Computed values

an isolated pair of neutral Ga and Xe atoms, lowest electronic state found, positive if the Xe end is positive; scalar-relativistic r²SCAN; dipole moment with the atoms 0.3 Å apart: -0.80 D; dipole moment with the atoms 0.35 Å apart: -0.46 D; dipole moment with the atoms 0.4 Å apart: -0.40 D; dipole moment with the atoms 0.45 Å apart: -0.38 D; dipole moment with the atoms 0.5 Å apart: -1.93 D; dipole moment with the atoms 0.6 Å apart: 0.09 D
reaction Rh(EtCp)(chd)* + O* → Rh(cyclo[C(CHCH3)CHCHCHCH])(chd)* + OH* on Rh(111), chd: 1,3-cyclohexadiene; r²SCAN+rVV10//rev-vdW-DF2 (remark: the same calculation in rev-vdW-DF2 missed its lab check; the slab's lower magnetic state isn't used); barrier height from the separately adsorbed reactants: 1.12 eV
adlayer of iPr-dad on Al/Co-terminated CoAl(110), 1.6 nm² cell, iPr-dad: 1,4-diisopropyl-1,4-diazabutadiene; optB88-vdW//rev-vdW-DF2 (remark: not checked against measurements; a forced packing, past saturation); integral adsorption energy per adsorbate at 2.5 nm⁻² (negative if bound): -1.82 eV
monoclinic ZrO2 [P21/c], Cr on Zr's site, net spin 3 μB at charge -1 and 4 μB at charge -2; HISS (remark: this method missed its lab check); charge-state transition level (1−/2−) referenced to the VBM: 4.80 eV; charge-state transition level (1−/2−) under the CBM: 1.34 eV
amorphous In-Ga oxide (In:Ga = 2:1), O atom (bonded to 4 In; 2.87 Å from the defect) at an O vacancy (charge +2; the missing O was bonded to 2 In and 1 Ga; nearest metals Ga at 1.8 Å, In at 2.5 Å, In at 2.6 Å, In at 2.9 Å and In at 3.4 Å); LAK on r²SCAN geometries (remark: such values missed their lab check; a learned potential made the glass; includes a lasting rearrangement of the glass); ¹⁷O NMR quadrupolar coupling parameter C_Q: 2.83 MHz
Cu3AsSe4 [I-42m], r2SCAN structure; HSE06 (remark: its Fermi surface is small, so slight doping could change this greatly); resistivity–mean free path product for transport along a, constant-λ approximation: 339 ×10⁻¹⁶ Ω m²; resistivity–mean free path product for transport along c, constant-λ approximation: 358 ×10⁻¹⁶ Ω m²; ρλ (constant λ, from direction-averaged σ): 345 ×10⁻¹⁶ Ω m²
hydroxyl-covered monoclinic HfO₂(001) with a bridging OH density of 7.6 × 10¹⁴ cm⁻², C atom (in C5H7O2; bonded to O and 2 C; one of 2 alike) of reacted acetylacetone (enol) (split into C5H7O2 (on Hf) and H (on O)), coverage 0.95 per nm²; r²SCAN+rVV10 (remark: other products may be lower); C-O bond distance: 1.26 Å; shortest C–C bond length: 1.41 Å; length of the longest carbon–carbon bond: 1.51 Å; vertical offset Δz from the highest non-H atom of the pre-adsorption surface: 3.1 Å
adsorbed CH₃O on the (101̄1) surface of ruthenium, 0.93 nm² cell; rev-vdW-DF2; surface work function at 6.5 adsorbates/nm²: 3.22 eV; average QTAIM (Bader) charge per adsorbate at 6.5 nm⁻²: -0.51 e; surface work function at 7.6 adsorbates/nm²: 3.30 eV; average QTAIM (Bader) charge per adsorbate at 7.6 nm⁻²: -0.50 e; surface work function at 8.6 adsorbates/nm²: 3.05 eV; average QTAIM (Bader) charge per adsorbate at 8.6 nm⁻²: -0.50 e
gaseous PbOCl⁻, singlet, anion of: chlorooxolead; ωB97X-D3(BJ); harmonic vibrational frequency of mode 1 of 3 (ascending order): 137 cm-1; harmonic vibrational frequency of mode 2 of 3 (ascending order): 217 cm-1; harmonic vibrational frequency of mode 3 of 3 (ascending order): 733 cm-1
isolated neutral Be–Hg diatomic system, lowest electronic state found, positive if the Hg end is positive; scalar-relativistic r²SCAN; dipole moment with the atoms 1 Å apart: 0.17 D; dipole moment with the atoms 1.1 Å apart: 0.46 D; dipole moment with the atoms 1.2 Å apart: 0.66 D; dipole moment with the atoms 1.3 Å apart: 0.79 D; dipole moment with the atoms 1.4 Å apart: 0.88 D; dipole moment with the atoms 1.5 Å apart: 0.93 D
reaction Ti(CH3CH(CH3)O)2(NH2)* + H* → Ti(CH3CH(CH3)O)(NH2)* + CH3CH(CH3)OH* on N/Ti-terminated TiN(100); harmonic transition-state theory on rev-vdW-DF2 (remark: this method missed its lab check on barriers; the saddle is only one stage's, and another may be higher; DFT didn't follow the whole path); log10 of the forward rate constant in s⁻¹ at 200 °C, per site at unit coverages: -3.9; log10 of the forward rate constant in s⁻¹ at 300 °C, per site at unit coverages: -0.8; log10 of the forward rate constant in s⁻¹ at 400 °C, per site at unit coverages: 1.3; log10 of the reverse rate coefficient in s⁻¹ per surface site at 300 °C, for unit coverages of the reacting species: 9.8
(102) twin boundary in C54-structured TiSi₂, with a the shortest axis and c the longest; PBEsol (remark: not checked against measurements; the work of separation may be too high; may not be converged); interfacial work of separation: 3.44 J m⁻²
wurtzite ZnO [P63mc], vanadium (V, which isn't a vacancy) on Zn's site, charge +2, spin 1/2, about Cs symmetry, nucleus: Zn with 4 O at 1.93 to 2.09 Å, 3.31 Å from the atom with the most spin, mean of 2 alike; r²SCAN on HSE06 geometries (remark: the isotropic part lacks core polarization); isotropic hyperfine coupling constant of ⁶⁷Zn: 7.24 MHz; axial hyperfine parameter b(⁶⁷Zn) (where A∥ = a + 2b): 0.39 MHz
Sr₃Ti₂O₇ in the Ruddlesden-Popper structure with 2 substitutional Zr on the Ti sublattice per 2-formula-unit cell, lowest arrangement found, stress-free, space group P21; PBEsol (remark: not checked against measurements); wavenumber of the lowest-lying optic mode at the Brillouin-zone centre (24-atom cell, no LO–TO splitting): 29 cm-1; highest Γ-point optical phonon frequency (24-atom cell, without LO-TO splitting): 800 cm-1
glassy InGaZnO₄, O atom (bonded to 1 In, 2 Ga and 1 Zn; to 2 Ga and 1 Zn without the defect; 3.46 Å from the defect) at interstitial H (charge -1; as a hydroxyl; nearest metals Ga at 2.4 Å, Ga at 2.6 Å, Zn at 2.9 Å, In at 2.9 Å and Zn at 3.0 Å); HSE06 on r²SCAN geometries (remark: such values missed their lab check; a learned potential made the glass; it may ionize in a larger cell; metals trap two of the electrons, and in HSE06 such forms are almost never as stable as charge +1; includes a lasting rearrangement of the glass); ¹⁷O NMR quadrupolar coupling parameter C_Q: 3.85 MHz
B- and P-doped silica glass with B:P:Si = 3:2:14 (simulated as Si₂₈B₆P₄O₇₅), reaction P-O + H2 → P-H + H-O of one molecule with one P-O bond, at one 1.58 Å bond picked for a low transition state, with the attacked P bonded to 4 O, and the leaving O to 1 P and 1 Si at an angle of 122° to the bond; r²SCAN+rVV10 (remark: barely checked against measurements; the glass is a bond-switching model; probably about 0.2 eV too low, to judge by coupled cluster on molecules; the highest of 3 saddles; the H passes by way of another atom; a higher saddle may lie on the way); relative TS energy ΔE_TS (w.r.t. the gas-phase reactant and guest-free glass): 0.98 eV; activation barrier ΔE‡ referenced to the molecule's most stable precursor state at the bond: 1.05 eV